Within DD-PBE0 on HSE06 geometries, the Pt–As complex (Pt_{Si}–As_{Si}) in silicon-I (charge 0, spin 1/2, about Cs symmetry, nucleus: Si with 1 Pt at 2.33 Å and 3 Si at 2.33 to 2.40 Å, 2.33 Å from the atom with the most spin, mean of 2 alike) (remark: the isotropic part lacks core polarization) is found to have an A_iso(²⁹Si) of -76.7 MHz and an axial component b of the ²⁹Si hyperfine tensor (A∥ = a + 2b) of -15.6 MHz. The O–Ge complex (Oᵢ–Ge_{Si}) in α-quartz silica in P3₂21, No. 154 (charge -1, spin 1/2, about C1 symmetry, nucleus: Si with 4 O at 1.60 to 1.62 Å, 4.25 Å from the atom with the most spin) was studied in PBEsol on HSE06 geometries (remark: the isotropic part lacks core polarization), where its A_iso(²⁹Si) equals 1.47 MHz and its axial component b of the ²⁹Si hyperfine tensor (A∥ = a + 2b) equals -0.09 MHz. Within hybrid DFT (HSE06), the C–C complex (C_{N}–C_{N}) in sinoite (disilicon dinitride oxide) (charge +1, spin 1/2, about C1 symmetry, nucleus: Si with 1 O at 1.62 Å, 2 N at 1.71 to 1.72 Å and 1 C at 1.83 Å, 1.83 Å from the atom with the most spin) (remark: this charge is never the stable one; the isotropic part lacks core polarization) is found to have an A_iso(²⁹Si) of 26.9 MHz and an axial component b of the ²⁹Si hyperfine tensor (A∥ = a + 2b) of -1.14 MHz. The N–N complex (Nᵢ–Nᵢ) in 4H-silicon carbide (4H polytype, charge +1, spin 1/2, about C1 symmetry, nucleus: Si with 2 N at 1.67 to 1.73 Å and 3 C at 1.79 to 2.24 Å, 1.67 Å from the atom with the most spin) was studied in DD-PBE0 on HSE06 geometries (remark: this charge is never the stable one; the isotropic part lacks core polarization), where its A_iso(²⁹Si) equals 20.2 MHz and its axial component b of the ²⁹Si hyperfine tensor (A∥ = a + 2b) equals -0.88 MHz. Within hybrid DFT (HSE06), substitutional Ge on the Si site in β-silicon nitride (charge -1, spin 1/2, about Cs symmetry, nucleus: Si with 4 N at 1.65 to 1.74 Å, 3.03 Å from the atom with the most spin, mean of 2 alike) (remark: this charge is never the stable one; the isotropic part lacks core polarization) is found to have an A_iso(²⁹Si) of -40.2 MHz and an axial component b of the ²⁹Si hyperfine tensor (A∥ = a + 2b) of -4.42 MHz. Within hybrid DFT (HSE06), substitutional Al on the Si site in zircon-type hafnium silicate (charge 0, spin 1/2, about Cs symmetry, nucleus: Si with 4 O at 1.62 to 1.64 Å, 3.95 Å from the atom with the most spin) (remark: a lower, rearranged state exists; the isotropic part lacks core polarization) is found to have an A_iso(²⁹Si) of 1.22 MHz and an axial component b of the ²⁹Si hyperfine tensor (A∥ = a + 2b) of -0.21 MHz. The vacancy–C complex (Va_{Si}–C_{Si}) in zinc-blende Si₀.₅Ge₀.₅ (an ordered alloy, charge +1, spin 1/2, about Cs symmetry, nucleus: Si with 4 Ge at 2.40 to 2.42 Å, 6.33 Å from the atom with the most spin) was studied in DD-PBE0 on HSE06 geometries (remark: sensitive to the k-mesh; the isotropic part lacks core polarization), where its A_iso(²⁹Si) equals -4.69 MHz and its axial component b of the ²⁹Si hyperfine tensor (A∥ = a + 2b) equals -4.03 MHz.